compound, symmetry, case, theory, F–F distance for the most elongated F–F neighbor pair under 17.5% shear strain [Å], F–F distance for the most elongated F–F neighbor pair under 21% shear strain [Å], F–F distance for the most elongated F–F neighbor pair under 24.5% shear strain [Å]
cubic BaF2 (barium fluoride), #225, "cubic fluorite, shear plane (111), shear direction [11-2], all other σ_ij = 0", r2SCAN, 3.268, 3.298, 3.326